Crystal; Case; Functional; Remark; Result
aqueous-phase Si–C scission by HF in the Si(OH)3-CH2SiH3 cluster model of SiC or SiCO; 2 further explicit waters, etchant at 1 mol/L, dissociative path; PBE0-D3(BJ)/SMD//B3LYP-D4; this method missed its lab check; "Gibbs energy barrier at 25 °C (largest rise from the reactants or any minimum reached first) 153.3 kJ/mol; log10 of the Eyring rate per bond in s⁻¹ (25 °C, 1 mol/L of etchant) -14.1"
the aqueous cleavage of the Si-N bond of Si(NHSiH3)2(OH)-NHSiH3 (a cluster model of silicon nitride) by two HF; 3 further explicit waters, etchant at 1 mol/L, its parts already together, associative path; ωB97M-V/C-PCM//B3LYP-D4; "this method missed its lab check; ωB97M-V's Si-N barriers are far below those from measured etch rates"; "Gibbs energy barrier at 25 °C (largest rise from the reactants or any minimum reached first) 41.6 kJ/mol; log10 of the Eyring rate per bond in s⁻¹ (25 °C, 1 mol/L of preassociated etchant) 5.5"
the aqueous cleavage of the Si-Cl bond of SiH3-Cl by water (helped by HF); 3 further explicit waters, etchant at 1 mol/L, associative path; r²SCAN-D4/SMD//B3LYP-D4; this method missed its lab check; "Gibbs energy barrier at 25 °C (largest rise from the reactants or any minimum reached first) 27.3 kJ/mol; log10 of the Eyring rate per bond in s⁻¹ (25 °C, 1 mol/L of etchant) 8.0"
aqueous cleavage of the Si-N bond of Si(NH2)2(OH)-NHSiH3 (a cluster model of silicon nitride) by NH2OH (by its O); 3 further explicit waters, etchant at 1 mol/L, associative path; PBE0-D3(BJ)/SMD//B3LYP-D4; "this method missed its lab check; probably overstates the barrier, as another protonated group would leave first; ωB97M-V's Si-N barriers are far below those from measured etch rates"; "Gibbs energy barrier at 25 °C (largest rise from the reactants or any minimum reached first) 57.0 kJ/mol; log10 of the Eyring rate per bond in s⁻¹ (25 °C, 1 mol/L of etchant) 2.8"
the aqueous oxidation of the Si-Ge bond of SiH2(GeH3)-GeH3 (a cluster model of SiGe) by peracetic acid; 3 further explicit waters, etchant at 1 mol/L, an alternative to the lowest path found, multistep oxidation; r²SCAN-D4/SMD//B3LYP-D4; "this method missed its lab check; ωB97M-V's barriers for Ge and SiGe are far above those from measured etch rates"; Gibbs energy barrier at 25 °C (largest rise from the reactants or any minimum reached first) 80.6 kJ/mol
breaking of the Si-N bond by OH⁻(aq) in SiN_x modeled as the cluster Si(NH2)2F-NHSiH3; 3 further explicit waters, etchant at 1 mol/L, associative path; LC-ωPBE-D3(BJ)/SMD//B3LYP-D4; "this method missed its lab check; ωB97M-V's Si-N barriers are far below those from measured etch rates"; "Gibbs energy barrier at 25 °C (largest rise from the reactants or any minimum reached first) 57.3 kJ/mol; log10 of the Eyring rate per bond in s⁻¹ (25 °C, 1 mol/L of etchant) 2.8"
In-P bond oxidation in an aqueous medium with Cl2 as the oxidizing agent (InP represented by an In(OH)2(H2O)-PH2 cluster); 3 further explicit waters, etchant at 1 mol/L, multistep oxidation; LC-ωPBE-D3(BJ)/SMD//B3LYP-D4; "this method missed its lab check; rough, as its top isn't a saddle; the metal has fewer neighbors than in many solids, so may react far more easily than its film; the metal may hold too few waters; ωB97M-V's barriers on metals are below measured ones"; "Gibbs energy barrier at 25 °C (largest rise from the reactants or any minimum reached first) 8.1 kJ/mol; log10 of the Eyring rate per bond in s⁻¹ (25 °C, 1 mol/L of etchant) 11.4"
Si–H bond oxidation by peracetic acid (PAA) in water for the Si(GeH3)3-H cluster model of SiGe; 3 further explicit waters, etchant at 1 mol/L, one-step oxidation; r²SCAN-D4/SMD//B3LYP-D4; "this method missed its lab check; B3LYP-D4 and ωB97M-V disagree, so the saddle may be misplaced"; "Gibbs energy barrier at 25 °C (largest rise from the reactants or any minimum reached first) 74.6 kJ/mol; log10 of the Eyring rate per bond in s⁻¹ (25 °C, 1 mol/L of etchant) -0.3"
cleavage of the Ti–O bond of Ti(OH)3–OSi(OH)3, a molecular model of titanium silicate, by H2O2 in aqueous solution with retention of the O–O linkage; 3 further explicit waters, etchant at 1 mol/L, a path on which the metal first binds the new group; ωB97M-V/C-PCM//B3LYP-D4; "this method missed its lab check; a lower path may exist; the metal has fewer neighbors than in many solids, so may react far more easily than its film; the metal may hold too few waters; ωB97M-V's barriers on metals are below measured ones; forms with a further bridge, which can be much lower, were left out"; "Gibbs energy barrier at 25 °C (largest rise from the reactants or any minimum reached first) 46.3 kJ/mol; log10 of the Eyring rate per bond in s⁻¹ (25 °C, 1 mol/L of etchant) 4.7"
the aqueous cleavage of the Si-H bond of SiH3-H by OH⁻; 3 further explicit waters, etchant at 1 mol/L, an alternative to the lowest path found, associative path; DLPNO-CCSD(T)/CBS//B3LYP-D4 plus ωB97M-V/SMD solvation; this method missed its lab check; Gibbs energy barrier at 25 °C (largest rise from the reactants or any minimum reached first) 86.1 kJ/mol
Ge–H bond-breaking reaction between the OH⁻ anion and the Ge model cluster GeH(GeH3)2-H with water as solvent; 6 further explicit waters, etchant at 1 mol/L, direct path with no adduct; PBE0-D3(BJ)/SMD//B3LYP-D4; "this method missed its lab check; ωB97M-V's barriers for Ge and SiGe are far above those from measured etch rates"; "Gibbs energy barrier at 25 °C (largest rise from the reactants or any minimum reached first) 120.9 kJ/mol; log10 of the Eyring rate per bond in s⁻¹ (25 °C, 1 mol/L of etchant) -8.4"
Si–O bond cleavage by aqueous OH⁻ at SiF2-O in the SiF2O(SiH2O)2 ring (a cluster model of strained SiO2); 3 further explicit waters, etchant at 1 mol/L, associative path; ωB97M-V/SMD//B3LYP-D4; this method missed its lab check; "Gibbs energy barrier at 25 °C (largest rise from the reactants or any minimum reached first) 37.3 kJ/mol; log10 of the Eyring rate per bond in s⁻¹ (25 °C, 1 mol/L of etchant) 6.3"
the aqueous cleavage of the W-O bond of WO2(OH)-OWO2OH (a cluster model of WO3) by water; 3 further explicit waters, in pure water, hydrolysis; r²SCAN-D4/SMD//B3LYP-D4; "this method missed its lab check; the metal has fewer neighbors than in many solids, so may react far more easily than its film; the metal may hold too few waters; ωB97M-V's barriers on metals are below measured ones; forms with a further bridge, which can be much lower, were left out"; "Gibbs energy barrier at 25 °C (largest rise from the reactants or any minimum reached first) 37.8 kJ/mol; log10 of the Eyring rate per bond in s⁻¹ (25 °C, in pure water) 6.2"
H3PO4-mediated Si–O bond hydrolysis in Si(OH)3–OSiF3 (SiO2 cluster model) in water; 3 further explicit waters, etchant at 1 mol/L, an alternative to the lowest path found, associative path; ωB97M-V/C-PCM//B3LYP-D4; this method missed its lab check; Gibbs energy barrier at 25 °C (largest rise from the reactants or any minimum reached first) 87.5 kJ/mol
Ge-Ge bond cleavage in GeH(GeH3)(OH)-GeH3 (a cluster model of germanium) by HF2⁻ in aqueous solution; 3 further explicit waters, etchant at 1 mol/L, an alternative to the lowest path found, associative path; ωB97M-V/SMD//B3LYP-D4; "this method missed its lab check; rough, as a constrained structure stands in for a saddle; ωB97M-V's barriers for Ge and SiGe are far above those from measured etch rates"; Gibbs energy barrier at 25 °C (largest rise from the reactants or any minimum reached first) 124.6 kJ/mol
Si-N bond breaking in silicon nitride (modeled by the cluster Si(NH2)3-NHSiH3) by an aqueous etchant of HF plus HCl; 3 further explicit waters, etchant at 1 mol/L, its parts already together, associative path; PBE0-D3(BJ)/SMD//B3LYP-D4; "this method missed its lab check; probably overstates the barrier, as another protonated group would leave first; ωB97M-V's Si-N barriers are far below those from measured etch rates"; "Gibbs energy barrier at 25 °C (largest rise from the reactants or any minimum reached first) 61.0 kJ/mol; log10 of the Eyring rate per bond in s⁻¹ (25 °C, 1 mol/L of preassociated etchant) 2.1"
the aqueous cleavage of the Si-N bond of Si(NH2)3-N(SiH3)2 (a cluster model of silicon nitride) by water (helped by H3PO4); 3 further explicit waters, etchant at 1 mol/L, associative path; ωB97M-V/SMD//B3LYP-D4; "this method missed its lab check; probably overstates the barrier, as another protonated group would leave first; ωB97M-V's Si-N barriers are far below those from measured etch rates"; "Gibbs energy barrier at 25 °C (largest rise from the reactants or any minimum reached first, even off the path) 95.6 kJ/mol; log10 of the Eyring rate per bond in s⁻¹ (25 °C, 1 mol/L of etchant) -4.0"
GeF3-GeH3 + F⁻ reaction in water (Ge-Ge cleavage, Ge cluster model); 3 further explicit waters, etchant at 1 mol/L, an alternative to the lowest path found, associative path; PBE0-D3(BJ)/SMD//B3LYP-D4; "this method missed its lab check; rough, as a constrained structure stands in for a saddle; ωB97M-V's barriers for Ge and SiGe are far above those from measured etch rates"; Gibbs energy barrier at 25 °C (largest rise from the reactants or any minimum reached first) 139.5 kJ/mol
the aqueous cleavage of the Si-C bond of Si(OH)3-CH3 (a cluster model of a low-k organosilicate) by acid hydrolysis with H3O⁺; 3 further explicit waters, etchant at 1 mol/L, dissociative path; ωB97M-V/SMD//B3LYP-D4; "this method missed its lab check; probably too high, as the hydronium must stay beside the bond"; "Gibbs energy barrier at 25 °C (largest rise from the reactants or any minimum reached first) 177.1 kJ/mol; log10 of the Eyring rate per bond in s⁻¹ (25 °C, 1 mol/L of etchant) -18.2; log10 of the second-order Eyring rate constant per bond in L mol⁻¹ s⁻¹ (25 °C, dilute limit) -18.2"
the aqueous cleavage of the B-O bond of [BF2(OH)-OH]⁻ by HF; 3 further explicit waters, etchant at 1 mol/L, an alternative to the lowest path found, direct path with no adduct; DLPNO-CCSD(T)/CBS//B3LYP-D4 plus ωB97M-V/SMD solvation; this method missed its lab check; Gibbs energy barrier at 25 °C (largest rise from the reactants or any minimum reached first) 70.1 kJ/mol
reaction in which the HF2⁻ anion in water splits the Si–N bond of Si(NH2)-NH at one vertex of a Si4(NH)6 cage mimicking silicon nitride (all other vertices bearing H); 3 further explicit waters, etchant at 1 mol/L, an alternative to the lowest path found, associative path; PBE0-D3(BJ)/SMD//B3LYP-D4; "this method missed its lab check; ωB97M-V's Si-N barriers are far below those from measured etch rates"; Gibbs energy barrier at 25 °C (largest rise from the reactants or any minimum reached first) 42.7 kJ/mol
wet-etch step in which aqueous HF2⁻ breaks the Ge-Si bond of the SiGe cluster model Ge(SiH3)(OH)2-SiH3; 3 further explicit waters, etchant at 1 mol/L, associative path; ωB97M-V/SMD//B3LYP-D4; "this method missed its lab check; ωB97M-V's barriers for Ge and SiGe are far above those from measured etch rates"; "Gibbs energy barrier at 25 °C (largest rise from the reactants or any minimum reached first) 131.7 kJ/mol; log10 of the Eyring rate per bond in s⁻¹ (25 °C, 1 mol/L of etchant) -10.3; log10 of the second-order Eyring rate constant per bond in L mol⁻¹ s⁻¹ (25 °C, dilute limit) -10.3"
HCl-induced splitting of TiF3-OTi(OH)3 (TiO2 model cluster) at its Ti–O bond under aqueous conditions; 3 further explicit waters, etchant at 1 mol/L, its parts already together, a path on which the metal first binds the new group; ωB97M-V/SMD//B3LYP-D4; "this method missed its lab check; the metal has fewer neighbors than in many solids, so may react far more easily than its film; the metal may hold too few waters; ωB97M-V's barriers on metals are below measured ones; forms with a further bridge, which can be much lower, were left out"; "Gibbs energy barrier at 25 °C (largest rise from the reactants or any minimum reached first) 57.4 kJ/mol; log10 of the Eyring rate per bond in s⁻¹ (25 °C, 1 mol/L of preassociated etchant) 2.7"
the aqueous cleavage of the Si-N bond of Si(NHSiH3)2F-NHSiH3 (a cluster model of silicon nitride) by H2O2 (keeping its O-O bond); 3 further explicit waters, etchant at 1 mol/L, associative path; r²SCAN-D4/SMD//B3LYP-D4; "this method missed its lab check; ωB97M-V's Si-N barriers are far below those from measured etch rates"; "Gibbs energy barrier at 25 °C (largest rise from the reactants or any minimum reached first) 51.7 kJ/mol; log10 of the Eyring rate per bond in s⁻¹ (25 °C, 1 mol/L of etchant) 3.7"
aqueous cleavage of the Sn-O bond of Sn(OH)3-OGa(OH)2(H2O) (a cluster model of an oxide of In, Ga, Zn or Sn, such as IGZO or ITO) by HF2⁻; 3 further explicit waters, etchant at 1 mol/L, an alternative to the lowest path found, a path on which the metal first binds the new group; PBE0-D3(BJ)/SMD//B3LYP-D4; "this method missed its lab check; the metal has fewer neighbors than in many solids, so may react far more easily than its film; the metal may hold too few waters; ωB97M-V's barriers on metals are below measured ones; forms with a further bridge, which can be much lower, were left out"; Gibbs energy barrier at 25 °C (largest rise from the reactants or any minimum reached first) 43.8 kJ/mol
the aqueous cleavage of the Si-O bond of Si(OSiH3)2(CH3)-OSiH3 (a cluster model of a low-k organosilicate) by water (helped by F⁻); 3 further explicit waters, etchant at 1 mol/L, an alternative to the lowest path found, direct path with no adduct; ωB97M-V/SMD//B3LYP-D4; this method missed its lab check; Gibbs energy barrier at 25 °C (largest rise from the reactants or any minimum reached first) 109.9 kJ/mol
hydrolytic Si–N scission by liquid H2O in a Si(NHSiH3)2(OH)-NHSiH3 cluster representing silicon nitride; 3 further explicit waters, in pure water, an alternative to the lowest path found, associative path; ωB97M-V/SMD//B3LYP-D4; "this method missed its lab check; ωB97M-V's Si-N barriers are far below those from measured etch rates"; Gibbs energy barrier at 25 °C (largest rise from the reactants or any minimum reached first) 108.0 kJ/mol
HF-induced Si–N bond breaking in water at the Si(OH)-NH vertex of a Si4(NH)6 cage that represents silicon nitride and carries H at its remaining vertices; 3 further explicit waters, etchant at 1 mol/L, an alternative to the lowest path found, associative path; LC-ωPBE-D3(BJ)/SMD//B3LYP-D4; "this method missed its lab check; ωB97M-V's Si-N barriers are far below those from measured etch rates"; Gibbs energy barrier at 25 °C (largest rise from the reactants or any minimum reached first) 56.6 kJ/mol
the aqueous cleavage of the Si-N bond of Si(OH)3-NHSi(CH3)3 (a cluster model of SiCN) by OH⁻; 3 further explicit waters, etchant at 1 mol/L, an alternative to the lowest path found, associative path; ωB97M-V/SMD//B3LYP-D4; "this method missed its lab check; ωB97M-V's Si-N barriers are far below those from measured etch rates"; Gibbs energy barrier at 25 °C (largest rise from the reactants or any minimum reached first) 60.8 kJ/mol
Si-Si cleavage reaction between F⁻(aq) and the Si(OH)3-SiH3 cluster model of silicon; no further explicit waters, etchant at 1 mol/L, associative path; LC-ωPBE-D3(BJ)/SMD//B3LYP-D4; "this method missed its lab check; with so few waters the separated reactants lie too high, so the etchant seems too reactive"; "Gibbs energy barrier at 25 °C (largest rise from the reactants or any minimum reached first) 23.3 kJ/mol; log10 of the Eyring rate per bond in s⁻¹ (25 °C, 1 mol/L of etchant) 8.7"
Hf–O bond cleavage in Hf(OH)3-OHf(OH)3 (HfO2 cluster model) by HO2⁻ in aqueous solution with the anion's O–O bond left intact; 3 further explicit waters, etchant at 1 mol/L, a path on which the metal first binds the new group; LC-ωPBE-D3(BJ)/SMD//B3LYP-D4; "this method missed its lab check; the metal has fewer neighbors than in many solids, so may react far more easily than its film; the metal may hold too few waters; ωB97M-V's barriers on metals are below measured ones; forms with a further bridge, which can be much lower, were left out"; "Gibbs energy barrier at 25 °C (largest rise from the reactants or any minimum reached first) 61.5 kJ/mol; log10 of the Eyring rate per bond in s⁻¹ (25 °C, 1 mol/L of etchant) 2.0"
aqueous cleavage of the Si-O bond of SiH-O at a corner of the cage Si4O6, whose other corners bear H (a cluster model of hydrogen silsesquioxane) by H3PO4; 3 further explicit waters, etchant at 1 mol/L, associative path; r²SCAN-D4/SMD//B3LYP-D4; this method missed its lab check; "Gibbs energy barrier at 25 °C (largest rise from the reactants or any minimum reached first) 34.3 kJ/mol; log10 of the Eyring rate per bond in s⁻¹ (25 °C, 1 mol/L of etchant) 6.8"